With DFT-r2SCAN, we obtain for the (100) NiZrP₂ surface (P4/nmm) (film 7.2 angstroms in thickness) an average nearest-neighbor distance ⟨dNN⟩ of 2.376 Å, a separation of the film's two opposite outermost atomic planes of 5.650 Å and a smallest interatomic separation of 2.127 Å.

With DFT-r2SCAN, we obtain for the (100) ordered Hf₀.₅Zr₂.₅C₂ surface (C2/m) (film 20.8 angstroms in thickness) an average nearest-neighbor distance ⟨dNN⟩ of 2.268 Å, a separation of the film's two opposite outermost atomic planes of 18.64 Å and a smallest interatomic separation of 2.198 Å.

With DFT-HSE06, we obtain for the (100) Ba₂MgBi₂ surface (Cmc2₁) (film 9.9 angstroms in thickness) an average nearest-neighbor distance ⟨dNN⟩ of 3.118 Å, a separation of the film's two opposite outermost atomic planes of 7.941 Å and a smallest interatomic separation of 2.860 Å.

With DFT-r2SCAN, we obtain for the (110) surface of Ta2MoGa (P4/mmm) (9.4 Å film) an average nearest-neighbor distance ⟨dNN⟩ of 2.695 Å, a separation of the film's two opposite outermost atomic planes of 7.841 Å and a smallest interatomic separation of 2.660 Å.

With DFT-r2SCAN, we obtain for the (110) CaPtZn₃ surface (Cmcm) (film 15.4 angstroms in thickness) an average nearest-neighbor distance ⟨dNN⟩ of 2.596 Å, a separation of the film's two opposite outermost atomic planes of 13.42 Å and a smallest interatomic separation of 2.444 Å.

Calculations on the (100) Ga₄AlN₃P₂ surface (C2) (film 7.7 angstroms in thickness) with DFT-PBEsol yield an average nearest-neighbor distance ⟨dNN⟩ of 2.015 Å, a separation of the film's two opposite outermost atomic planes of 7.767 Å and a smallest interatomic separation of 1.899 Å.

Calculations on the (110) Sr₂Zr₃O₈ surface (C2/m) (film 16.9 angstroms in thickness) with DFT-HSE06 yield an average nearest-neighbor distance ⟨dNN⟩ of 2.096 Å, a separation of the film's two opposite outermost atomic planes of 15.44 Å and a smallest interatomic separation of 1.863 Å.

Calculations on a (100)-cut slab of ordered W₀.₇₅Mo₀.₂₅C (thickness ≈ 7 Å, indexed as {11-20} in the underlying hexagonal cell, Nb substituted for the outermost Mo) with DFT-PBEsol yield an average nearest-neighbor distance ⟨dNN⟩ of 2.108 Å, a separation of the outermost nuclei along the surface normal of 5.846 Å and a distance from a substituted site to the nearest host atom in the film of 2.081 Å.

With DFT-PBEsol, we obtain for the (100) EuFeO₃ surface (Pnma) (film 8.0 angstroms in thickness) (remark: not the ground state) an average nearest-neighbor distance ⟨dNN⟩ of 1.947 Å, a separation of the film's two opposite outermost atomic planes of 7.290 Å and a smallest interatomic separation of 1.765 Å.

Calculations on the (112̄0) Sc₄Ir₃Ag surface (R3̄m) (film 9.1 angstroms in thickness) with DFT-r2SCAN yield an average nearest-neighbor distance ⟨dNN⟩ of 2.700 Å, a separation of the film's two opposite outermost atomic planes of 7.106 Å and a smallest interatomic separation of 2.576 Å.

With DFT-PBEsol, we obtain for a (100)-cut slab of RbMgAgTe₂ (around 9 angstroms thick, outermost tellurium swapped out for selenium) an average nearest-neighbor distance ⟨dNN⟩ of 2.882 Å, a separation of the outermost nuclei along the surface normal of 9.424 Å and a distance from a substituted site to the nearest host atom in the film of 2.541 Å.

Calculations on the (112̄0) HgGeSe surface (P3m1) (film 7.9 angstroms in thickness) with DFT-PBEsol yield an average nearest-neighbor distance ⟨dNN⟩ of 2.623 Å, a separation of the film's two opposite outermost atomic planes of 6.455 Å and a smallest interatomic separation of 2.508 Å.

Calculations on the (010) Mg₂Cd₂STe₃ surface (Cm) (film 4.4 angstroms in thickness) with DFT-HSE06 yield an average nearest-neighbor distance ⟨dNN⟩ of 2.575 Å, a separation of the film's two opposite outermost atomic planes of 3.194 Å and a smallest interatomic separation of 2.360 Å.

Calculations on the (100) AuSn₄Sb₂ surface (C2/m) (film 11.9 angstroms in thickness) with DFT-r2SCAN yield an average nearest-neighbor distance ⟨dNN⟩ of 2.776 Å, a separation of the film's two opposite outermost atomic planes of 10.34 Å and a smallest interatomic separation of 2.729 Å.

Calculations on the (101) surface of ZrV2Ga4 (I4/mmm) (8.0 Å film) with DFT-r2SCAN yield an average nearest-neighbor distance ⟨dNN⟩ of 2.546 Å, a separation of the film's two opposite outermost atomic planes of 6.508 Å and a smallest interatomic separation of 2.369 Å.

With DFT-r2SCAN, we obtain for the (112̄0) MgTi₄InN₂ surface (P6̄m2) (film 7.6 angstroms in thickness) an average nearest-neighbor distance ⟨dNN⟩ of 2.247 Å, a separation of the film's two opposite outermost atomic planes of 6.450 Å and a smallest interatomic separation of 1.924 Å.